DFT results

## HfTiSe4 (space group C2/c)
PET-OMat-S (machine-learned potential) results
remark: doubtful: it includes the strain energy of another functional's geometry
E_f: -1.20 eV per atom

## antiperovskite La3InN, +4.5% (001) biaxial strain, out-of-plane dimension fixed
r2SCAN meta-GGA results
lowest ω_opt(Γ) (< 0 if imaginary): 65.50 cm-1